DFT results

crystal; system; method; remark; surface segregation energy of the solute from a substitutional site in bulk CoSi₂ to the Ru fracture surface, negative when segregation is favorable [eV]
Mn substituting for Co at the coincidence interface of Si-terminated CoSi2(111) with Ru(0001); one solute atom per 0.86 nm², matched at 7:13 surface cells, rotated by 5.2°, Ru strained by 2% and 2%; r2SCAN meta-GGA; "not checked against measurements; an idealized interface, with no sites tried inside the Ru; the conductor would break within itself first"; 0.04